Computed values

Calculations on rhombohedral PbCdSTe in R3m, #160 with r²SCAN yield a calculated smallest valence-to-conduction band gap at the same k-point of 0.890 eV. Calculations on monoclinic CsAgAu2Se2 in C2/c, #15 with r²SCAN yield a mean atomic volume of 32.0 Å³ per atom. Calculations on rhombohedral In3Ga2As2Sb3 in R3m, #160 with SevenNet-l3i5 (machine-learned potential) yield a frequency of the lowest Γ-point optical mode (negative values denote imaginary frequencies) of 24.39 cm⁻¹. With HSE, we obtain for tetragonal CrP in I41md, #109 (on the lattice of VP) a highest spin moment of any atom of 1.917 μ_B. With PET-OMat-S (machine-learned potential), we obtain for tetragonal CaPd2SiP in I4mm, #107 an E_form of -0.85 eV atom⁻¹. Calculations on hexagonal NpBr3 in P63/m, #176 (+2.4% biaxial strain in the (0001) plane) with GGA-PBEsol yield a highest spin moment of any atom of 3.768 μ_B, an energy difference ΔE with respect to the unstrained lattice of 3.245 meV per atom and an average in-plane normal stress (+ tensile, − compressive) of 0.730 GPa. With PBEsol+D3, we obtain for triclinic C8H14O4 in P1, #1 (at 1 GPa) (remark: doubtful) a me* of 6.29 mₑ. Calculations on rhombohedral SrIn2SnO6 in R-3, #148 with GGA-PBEsol yield a me* of 0.32 mₑ. With B3LYP, we obtain for hexagonal Cs2NaBi in P63/mmc, #194 a calculated smallest valence-to-conduction band gap at the same k-point of 0.974 eV. Calculations on alpha-UB2C with GGA-PBEsol yield a mean atomic volume of 10.5 Å³ per atom. Calculations on TiFeCoSi in P4222 with GGA-PBEsol yield a density of states within about 0.4 eV of the Fermi energy of 0.695 states/eV per atom, an electron spin polarization in an energy window around EF of 25.33 % and a highest spin moment of any atom of 0.544 μ_B. With N12, we obtain for orthorhombic NaAuSe in Cmme, #67 a me* of 0.33 mₑ. Calculations on NbRuCoGa in F-43m with GGA-PBEsol yield a single-crystal elastic constant C12 of 209.9 GPa, a single-crystal elastic constant C44 of 104.4 GPa, a highest spin moment of any atom of 0.816 μ_B, a Poisson's ratio (Hill) of 0.372, a vL (polycrystal) of 5.684 km/s and an isotropic aggregate VS of 2.566 km/s. With LDA, we obtain for rhombohedral FePd in R-3m, #166 a mean atomic volume of 12.8 Å³ per atom. With HSE, we obtain for rhombohedral BaNiTe2O8 in R-3, #148 (spins up-up-down) a highest spin moment of any atom of 1.690 μ_B and an energy measured from the state obtained with initially parallel spins of 0.578 meV per Ni atom. With LDA, we obtain for rhombohedral BiIrF6 in R-3, #148 a directional harmonic mean hole mass ⟨1/mh*⟩⁻¹ of 2.585 mₑ.